Q: What does DD-RSH-CAM give for Pt at the Mg position in MgZnSe₂ (P4̄m2, #115) (chemically ordered alloy)?
A: The nearest-neighbor Pt-Se distance (charge state +2) is 2.41 angstrom, the Pt displacement from the ideal lattice site, charge state +2 is 0.04 angstrom, the nearest-neighbor Pt-Se distance (charge state +1) is 2.47 angstrom, the Pt displacement from the ideal lattice site, charge state +1 is 0.01 angstrom, the nearest-neighbor Pt-Se distance (charge state 0) is 2.49 angstrom and the Pt displacement from the ideal lattice site, charge state 0 is 0.19 angstrom.